Computed values

When an ultrathin sheet of CeTe$_3$ is calculated with WC (remark: doubtful), the magnetic moment per atom is 0.17 μ_B/atom.

When barium monoferrite (BaFe2S4) [I4/m] (+0.8% biaxial strain in the (001) plane) is calculated with r2SCAN, the magnetic moment per atom is 0.00 μ_B/atom.

When Li$_3$Co$_4$SbO$_8$ [C2/m] is calculated with PBE+U, the magnetic moment per atom is 0.00 μ_B/atom.

We ran PBEsol on Cr2MoN3 [P-62c] and found that its magnetic moment per atom is 0.19 μ_B/atom.

When AgCrWS$_4$ [P2/m] is calculated with PBE, the magnetic moment per atom is 0.21 μ_B/atom.

When VSe [P63/mmc] is calculated with LDA, the magnetic moment per atom is 1.00 μ_B/atom.

When CdCoVO$_4$ [Pmmn] is calculated with r2SCAN, the magnetic moment per atom is 0.57 μ_B/atom.

When Fe$_9$PtSn$_2$ [Cmmm] (+3.6% uniaxial strain along [100], other dimensions held) is calculated with PBEsol, the magnetic moment per atom is 1.82 μ_B/atom.

We ran rSCAN on TiCo$_2$Ta [P4/mmm] (remark: not the ground state) and found that its magnetic moment per atom is 0.72 μ_B/atom.

We ran PBEsol on MgMn2Se4 [Fd-3m] and found that its magnetic moment per atom is 0.67 μ_B/atom.

We ran LDA on SrFeCO$_2$ [P4/mmm] and found that its magnetic moment per atom is 0.31 μ_B/atom.

When Fe$_2$Pt$_3$Ni$_3$ [Cmmm] (at 20 GPa) is calculated with PW91, the magnetic moment per atom is 1.14 μ_B/atom.

When Sc$_2$Mn$_2$N$_3$Cl$_3$ [P$\bar{6}$m2] is calculated with PBE, the magnetic moment per atom is 0.67 μ_B/atom.

We ran PBEsol on FeNbO$_4$ [F222] and found that its magnetic moment per atom is 0.00 μ_B/atom.

When VNbO$_4$ [Pc] is calculated with r2SCAN, the magnetic moment per atom is 0.33 μ_B/atom.

When RhNiCu [I4mm] is calculated with PBE, the magnetic moment per atom is 0.44 μ_B/atom.